First-principles data

FeNiPt in Imm2; DFT-r2SCAN; bulk elastic modulus: 216 GPa
CaFeSnSb2(PO4)6 in R3; r2SCAN+U; bulk elastic modulus: 68 GPa
CsIr2Al9 in P6/mmm; DFT-r2SCAN; bulk elastic modulus: 83 GPa
Mg3NiSbTe2 in R3m; r2SCAN+rVV10; bulk elastic modulus: 62 GPa